First-principles data

## MoSSe, sheet
PET-OMat-S (machine-learned potential) results
lowest zone-center optical phonon frequency (negative if imaginary): 200.6 cm^-1

## HfSeSi (P4/nmm), constrained to the HfSiS lattice
PET-MAD-S 1.6 (machine-learned potential) results
lowest zone-center optical phonon frequency (negative if imaginary): 107.1 cm^-1

## AlMo<sub>3</sub>Nb<sub>3</sub>Pt (R3)
PET-OMAD-S (machine-learned potential) results
lowest zone-center optical phonon frequency (negative if imaginary): 105.2 cm^-1

## AsGa, under biaxial strain of +3% in the (001) plane
optB88-vdW results
lowest zone-center optical phonon frequency (negative if imaginary): 241.0 cm^-1